{"formula": "SnCl4⁻ + PH3⁺ ion-pair channel of gas-phase SnCl4(PH3) under electron impact", "xc": "ωB97M-V//ωB97X-D3(BJ)", "remark": "not checked against measurements", "0 K thermochemical limit for the reaction [eV]": 7.47}
{"formula": "gas-phase ion-pair formation e⁻ + Rh(EtCp)(C2H4) → Rh(C2H4)⁺ + EtCp⁻ + e⁻", "xc": "ωB97M-V//ωB97X-D3(BJ)", "remark": "not checked against measurements", "0 K thermochemical limit for the reaction [eV]": 8.52}
{"formula": "dissociative electron attachment to gas-phase SiFBr yielding SiBr⁻ + F", "xc": "r²SCAN-D4//ωB97X-D3(BJ)", "remark": "not checked against measurements", "0 K thermochemical limit for the reaction [eV]": 4.70}
{"formula": "gas-phase dissociative ionization e⁻ + GeH2Ph → GeH2 + Ph⁺ + 2 e⁻", "xc": "ωB97M-V//ωB97X-D3(BJ)", "remark": "not checked against measurements", "0 K thermochemical limit for the reaction [eV]": 10.66}
{"formula": "dissociative electron ionisation of an isolated ScCl2I molecule into ScClI⁺, atomic chlorine and 2 outgoing electrons", "xc": "CCSD(T)//ωB97X-D3(BJ)", "remark": "not checked against measurements", "0 K thermochemical limit for the reaction [eV]": 12.24}
{"formula": "the gas-phase dissociative electron attachment e⁻ + TaO(OMe)3 → Ta(OMe)3 + O⁻", "xc": "B2GP-PLYP-D3(BJ)//ωB97X-D3(BJ)", "remark": "not checked against measurements", "0 K thermochemical limit for the reaction [eV]": 6.60}
{"formula": "gas-phase dissociative electron attachment e⁻ + GaMe(OAc) → Ga(OAc)⁻ + CH3", "xc": "CCSD(T)//ωB97X-D3(BJ)", "remark": "not checked against measurements", "0 K thermochemical limit for the reaction [eV]": 1.06}
{"formula": "dissociative electron ionisation of an isolated ZnFI molecule into ZnF⁺, atomic iodine and 2 outgoing electrons", "xc": "CCSD(T)//ωB97X-D3(BJ)", "remark": "not checked against measurements", "0 K thermochemical limit for the reaction [eV]": 12.61}
{"formula": "the gas-phase dissociative electron attachment e⁻ + AlH3(thf) → AlH3⁻ + THF", "case": "thf: tetrahydrofuran", "xc": "r²SCAN-D4//ωB97X-D3(BJ)", "remark": "not checked against measurements", "0 K thermochemical limit for the reaction [eV]": 0.53}
{"formula": "the gas-phase dissociative ionization e⁻ + GaMe2(iBu) → GaMe(iBu) + CH3⁺ + 2 e⁻", "xc": "PBE0-D3(BJ)//ωB97X-D3(BJ)", "remark": "not checked against measurements", "0 K thermochemical limit for the reaction [eV]": 13.10}
{"formula": "electron-induced heterolytic cleavage AlH3(C2H4) → AlH2(C2H4)⁺ + H⁻ in the gas phase", "xc": "B2GP-PLYP-D3(BJ)//ωB97X-D3(BJ)", "remark": "not checked against measurements", "0 K thermochemical limit for the reaction [eV]": 9.04}
{"formula": "gas-phase dissociative electron attachment e⁻ + tBuCl → CH3CClCH3⁻ + CH3", "case": "parent molecule: tert-butyl chloride", "xc": "B2GP-PLYP-D3(BJ)//ωB97X-D3(BJ)", "remark": "not checked against measurements", "0 K thermochemical limit for the reaction [eV]": 3.13}